Calculations on a regular Ga-O bond near the interface of amorphous SiO2 on β-Ga2O3(-201) (0.0 Å into the β-Ga2O3 from interface 1, total charge 0, reaction: Ga-O + HF → Ga-F + H-O) with HSE06 hybrid DFT (remark: one path at one site in one model; a route with other bond changes is lower; may include a change elsewhere in the stack; not checked against measurements) yield an apparent activation energy relative to the separated neutral site and gas-phase HF of 1.50 eV.
With HSE06+D3(BJ), we obtain for a regular Al-O bond near the interface of amorphous Al2O3 on SnO(001) (0.4 Å into the amorphous Al2O3 from interface 1, total charge 0, reaction: Al-O + HF → Al-F + H-O) (remark: one path at one site in one model; the bonds that change differ from those named; an end point may not be fully relaxed; may include a change elsewhere in the stack; more than one step, with one saddle converged; HSE06 and r2SCAN have different tops; not checked against measurements) an apparent activation energy relative to the separated neutral site and gas-phase HF of 0.14 eV.